DFT results

compound	symmetry	theory	result
cubic Mn2RuGa	-	r²SCAN	heat of formation -0.29 eV atom⁻¹
Ga2TiO4Se	P1, triclinic	r2SCAN+U+rVV10	net spin moment 0.00 μB/atom
Ba3Al2Ir2O12	Pn-3m, cubic	r²SCAN	highest magnetic moment on any atom 1.01 μB; saturation magnetization 0.00 T; ferromagnetic stabilization energy relative to the lowest competing magnetic order -103 meV per magnetic atom
Ca2Y2O5	Pbam, orthorhombic	r²SCAN	heat of formation -3.53 eV atom⁻¹